DFT results

compound, space group, system, method, remark, net spin on the atom (in its Voronoi cell) [electrons]
Si (silicon), -, "Co–Ge complex (Coᵢ–Ge_Si), charge +1, spin 1, about C2v symmetry, nucleus: Si with 4 Si at 2.35 to 2.36 Å, 4.52 Å from the atom with the most spin, mean of 4 alike", PBEsol on HSE06 geometries, -, 0.013
monoclinic hafnium oxide, -, "H–F complex (Hᵢ–Fᵢ), charge -1, spin 1/2, about C1 symmetry, nucleus: Hf with 7 O at 2.07 to 2.25 Å, 3.19 Å from the atom with the most spin", DD-PBE0 on HSE06 geometries, this charge is never the stable one, 0.158
4H-silicon carbide, P6₃mc, "vacancy–Ti complex (V_C–Ti_Si), 4H polytype, charge -1, spin 1/2, on the hexagonal site of C and the quasi-cubic site of Si, about Cs symmetry, nucleus: C with 4 Si at 1.86 to 1.89 Å, 3.61 Å from the atom with the most spin, mean of 2 alike", r2SCAN on HSE06 geometries, -, 0.014
α-quartz silica, P3₂21, "vacancy–Ge complex (V_O–Ge_Si), charge -1, spin 1/2, about C1 symmetry, nucleus: Si with 3 O at 1.64 to 1.66 Å and 1 Ge at 2.62 Å, 2.62 Å from the atom with the most spin", PBEsol on HSE06 geometries, "a lower, rearranged state exists", 0.325
β-silicon nitride, P6₃/m, "substitutional Ge on the N site (Ge_N), charge +2, spin 1/2, on the N site with 3 Si at a mean 1.73 Å, about C1 symmetry, nucleus: Si with 3 N at 1.69 to 1.72 Å and 1 Ge at 2.23 Å, 2.23 Å from the atom with the most spin", PBEsol on HSE06 geometries, this charge is never the stable one, 0.028